compound & space group & system & theory & remark & result & experiment \\
\hline
ZrCp(NMe2)3 adsorbed on the bare Ti(0001) surface & - & 0.84 intact molecules per nm² & r²SCAN+rVV10 & partly dissociated, with a bond stretched by over 18%; may include a change of the slab's magnetic state; the slab's magnetism is unchecked; the slab's magnetism is probably much exaggerated; at best metastable, as a reacted form is lower in r2SCAN+rVV10 & change in surface work function due to the adsorbate -1.48 eV; adsorbate magnetic moment, Hirshfeld spin analysis, magnitude 0.66 Bohr magnetons & - \\
Co & P63/mmc & cleavage through a sheet of Ir on Co sites in the (0001) plane, 4.78 Ir per nm² or 1 per 4 primitive cells of the plane, neutral cell, cut between atomic planes 1.98 Å apart & r²SCAN+rVV10 on rescaled PBEsol geometries & not checked against measurements & ideal work of separation to form two relaxed surfaces 4.95 J/m2 & - \\
capacitor at V = 0 (film: wurtzite Al0.67Sc0.33N (0001), both electrodes: TiN (111) with Ti termination) & - & 8 cation planes thick, ordered alloy with zigzag chains of the rarer cation, rock-salt TiN strained to fit the film, abrupt single-domain model, with 1/3 N removed and 1/3 O added for each outermost cation at its top interface, at the bottom electrode & TASK on r²SCAN+rVV10 geometries & the same calculation in r2SCAN+rVV10 missed its lab check; the electrode is strained by up to 5.6%; includes any change in the interface's bonding & change in electron Schottky barrier height on polarization reversal (P away from minus toward the electrode) -1.27 eV & - \\
amorphous Si3N4 surface terminated with 4.3 NH2 and 4.3 NH per nm² & - & etch step (*N)2(*NH)SiF + HF(g) + HF(g) → (*N)(*NH)SiF2 + *NH + HF(g) (HF breaking the Si-N back bond (to *N), with a second HF as the proton's relay), Si site with initial bond lengths Si-F 1.61 Å and Si-N 1.70, 1.78, 1.82 Å, breaking the 1.78 Å bond, 1.16 nm² cell & transition-state theory on r²SCAN+rVV10 & this method missed its lab check on barriers; a higher saddle may lie on the way; a proton is already shared or passed in the adsorbed state; its edge-sharing tetrahedra may be unusually reactive; one patch of a glass that a learned potential made; one site of one small amorphous model; the surface is metastable, as it has a lower form & log base 10 of the per-second reaction rate constant of the adsorbed species at 25 °C -14.4; log base 10 of the per-second reaction rate constant of the adsorbed species at 250 °C -2.7; log base 10 of the per-second reaction rate constant of the adsorbed species at 600 °C 3.5 & - \\
orthorhombic antipolar HfO2 (space group No. 61, Pbca) containing yttrium on 6.25% and tantalum on 6.25% of its cation sites & - & film constrained in plane to the (001) net of the polar phase, biaxially strained by +2%, own lowest-energy orientation, alloy modeled by one Hf28Y2Ta2O64 SQS & DFT-r2SCAN & not checked against measurements & relative energy with respect to the ferroelectric Pca2_1 film -16.9 meV per formula unit & - \\
adsorbate-free β-Ga2O3(010) & - & ligand transfer O* + NbCl5 → O-NbCl4* + Cl*, which hands Cl to a top Ga atom (originally bonded to 3 O), periodic surface cell, 1.37 nm² in area & r²SCAN+rVV10 & the surface is metastable, as it has a lower form & zero-point energy contribution to the activation energy from the adsorbed state 0.00 eV; ZPE(TS) − ZPE(separated reactants) 0.03 eV; ZPVE correction to the adsorption energy before reaction 0.03 eV & - \\
bare anatase TiO2(101) & - & C atom (bonded to H and 2 C, and to Ti of the surface; one of 2 alike) of intact adsorbed MgCp2, coverage 0.86 per nm² & HSE06 ΔSCF on r²SCAN+rVV10 geometries & not checked against measurements; partly dissociated, with a bond stretched by over 18% & C 1s binding energy shift relative to C bonded to H, 2 C and Mg in gas-phase MgCp2 -1.32 eV & - \\
WSe2/CuBiP2Se6 heterostructure (monolayer on polar monolayer) & - & commensurate 2×2 on 1×1 cell with the polar layer strained, its dipole moment away from WSe2, contact on the side without Cu & HSE06 on r²SCAN+rVV10 geometries & not checked against measurements & E_VBM(WSe2) − E_VBM(polar layer) 0.866 eV; EV − E_vac for WSe2 (E_vac taken beneath the polar layer) -5.223 eV; CBM of WSe2 relative to the CBM of the polar layer 0.681 eV; conduction band minimum of WSe2 relative to the vacuum level below the polar layer -3.188 eV & - \\
Zn_Si in Ti5Si3(0001) (top surface layer, Si/Ti-terminated) & - & - & r²SCAN+rVV10 on rescaled rev-vdW-DF2 geometries & the same calculation in rev-vdW-DF2 missed its lab check on pure metals; the slab may have a lower magnetic state & E_f(Zn_Si) with respect to solid Zn and Si 1.77 eV; segregation energy relative to the equivalent site 5.1 Å below the surface (negative if this site is favored) -0.04 eV & - \\
Mo(110)-(2×1) with 0.5 ML of O in threefold hollow sites & - & N atom (in C9H24N3Zr; bonded to 2 C and Zr; one of 2 alike) of reacted Zr(NEtMe)4 (split into C9H24N3Zr (on Mo and O) and C3H8N (on Mo)), areal coverage of 0.55 per square nanometer & PBEsol ΔSCF on r²SCAN+rVV10 geometries & not checked against measurements; other products may be lower & core-level N 1s binding-energy shift (relative to N bonded to 2 C and Zr in gaseous Zr(NEtMe)4, after adding the adsorbate-free surface's work function) 0.07 eV & - \\
gas-phase dipolar dissociation TeH(NiPr2) + e⁻ → TeH⁻ + NiPr2⁺ (rearranged) + e⁻ & - & - & ωB97M-V//ωB97X-D3(BJ) & not checked against measurements & thermochemical onset at 0 K 4.20 eV & - \\
a-SiO2 bearing 4.1 Si–CH3 groups per nm² & - & recoil ejection of Si from the surface, T = 0 K, cell area A = 1.45 nm², E_recoil = 28.22 eV, outward and ⊥ surface, Si bound to 4 substrate O atoms, height −5.60 Å relative to the topmost atom, single trajectory & r²SCAN molecular dynamics & a learned potential made the glass & m(Si) within the atomic spheres at t = 117.99 fs 0.51 Bohr magnetons; m(Si) within the atomic spheres at t = 135.99 fs 0.53 Bohr magnetons & - \\
near-interface N dangling bond with three Ga back bonds for SiO2 on polar-oriented Al0.25Ga0.75N & - & 0.9 Å into the Al0.25Ga0.75N from interface 2, the N face, (000-1), of Al0.25Ga0.75N against SiO2, total charge 0, reaction: N-H → bare N + H on a nearby anion & HSE06 + transition-state theory with a kT/h prefactor & one path at one site in one model; not checked against measurements & decadic logarithm of the forward rate constant in 1/s, corrected for zero-point energy, at 125 °C -0.1; decadic logarithm of the forward rate constant in 1/s, corrected for zero-point energy, at 400 °C 5.4; log10(k_reverse [s⁻¹]) at 125 °C, incl. ZPE 9.6; log10(k_reverse [s⁻¹]) at 400 °C, incl. ZPE 11.2 & - \\
ZnO & - & manganese substitutional on zinc, charge 0, spin 5/2, about C3v symmetry, nucleus: Mn with 4 O at 2.03 to 2.04 Å, part of the defect and with the most spin & r²SCAN on HSE06 geometries & transition-metal guests' couplings missed their lab check; the orbital term is left out, and may be large & isotropic part of the manganese-55 hyperfine interaction -107 MHz; axial hyperfine constant b(⁵⁵Mn) (A∥ = A_iso + 2b) 0.01 MHz & - \\
wurtzite GaN & P63mc & As on N's site next to Mn on Ga's site, charge -1, spin 5/2, about C3v symmetry, nucleus: Mn with 3 N at 2.05 Å and 1 As at 2.35 Å, part of the defect and with the most spin & PBEsol on HSE06 geometries & - & N↑ − N↓ in the atom's Voronoi cell 4.175 electrons & - \\
freestanding polar orthorhombic (Pmn2_1) HfO2 (010) slab with 6 cation layers & - & planes indexed using lattice constants 3.4, 5.1, 3.8 Å, after adsorption of 2 H2O on each face of the 26 Å² cell & HSE06 on r²SCAN+rVV10 geometries & this method missed its lab check; sensitive to the arrangement of H; the k-mesh can miss a band edge & ionisation energy from the bulk band edge (mean of both faces) 7.22 eV & - \\
amorphous indium silicon oxide (In:Si = 14:1 in atomic ratio) with interstitial hydrogen & - & - & DD-PBE0 & a learned potential made the glass; leaves out levels buried in the valence band & σ(occupied KS H level) over sites, q = -1 0.19 eV & - \\
InGaZnO4 with an amorphous structure & - & O atom (bonded to 1 In, 1 Ga and 1 Zn; 2.69 Å from the defect) at an O vacancy (charge +2; the missing O was bonded to 3 In; nearest metals In at 2.1 Å, In at 2.2 Å, In at 2.4 Å, Ga at 3.2 Å and In at 3.3 Å) & LAK on r²SCAN geometries & such values missed their lab check; a learned potential made the glass & ¹⁷O C_Q 4.19 MHz & - \\
Ni & #225 & (557)-oriented surface, off-cut from (111), not reconstructed & RPBE on rescaled PBEsol geometries & not checked against measurements & E_vac − EF 4.7 eV & Ni (Fm-3m): work function = 5.04 eV \\
amorphous SiOCN with 11 at.% H (Si40O40N18C10H14 model) & - & reaction Si-N + CH3OH → Si-OCH3 + H-N of one molecule with one Si-N bond, at one 1.78 Å bond picked as typical, with the attacked Si bonded to 1 O, 2 N and 1 C, and the leaving N to 3 Si at angles of 109° and 126° to the bond, with the molecule beside it, before it reacts & r²SCAN+rVV10 & the glass is a bond-switching model & Bader charge on the attacked Si atom 3.05 e; leaving N Bader charge -2.29 e; Bader effective charge of the O atom originating from the molecule -1.19 e; Bader charge of the transferred hydrogen 0.63 e & - \\
extra Y atom in organosilicate glass (SiCOH) with one methyl group to each Si & - & midgap Fermi level & r²SCAN+rVV10 on r²SCAN geometries & not checked against measurements; the glass is a bond-switching model; a higher charge may be more stable & most stable charge state 1 e & - \\
free-standing (101) slab of polar orthorhombic (Pca21) Hf0.5Zr0.5O2 with 8 cation layers & - & spontaneous polarization along c, Hf/Zr/Hf/Zr plane sequence, 3 H2O/37 Å² adsorbed on each face, 1 H⁺/37 Å² shifted from the + face to the − face & one-shot HSE06 on r²SCAN+rVV10 orbitals and geometries & not checked against measurements; the bare film is only metastable & ΔE per cell for H2O uptake by the bare film (ΔE < 0 is favorable) -8.415 eV & - \\
amorphous In-Zn-O with In:Zn = 1:5 & - & O atom (bonded to 1 In and 3 Zn; 3.14 Å from the defect) at an O vacancy holding two H (charge 0; as two H on metals; the missing O was bonded to 4 Zn; nearest metals Zn at 1.9 Å, Zn at 1.9 Å, Zn at 2.3 Å, Zn at 2.4 Å and Zn at 3.1 Å) & DFT-r2SCAN & such values missed their lab check; a learned potential made the glass & ¹⁷O C_Q 2.11 MHz; quadrupolar asymmetry parameter ηQ 0.81 & - \\
GaSb & #216 & tensile axis ∥ [210], all other σij = 0 & DFT-r2SCAN & - & shortest interatomic distance d(Ga–Sb) at the highest stress for pairs that were neighbours before straining 2.67 Å; d_max(Ga–Sb) at peak stress over pairs that are neighbors at zero strain 2.89 Å & - \\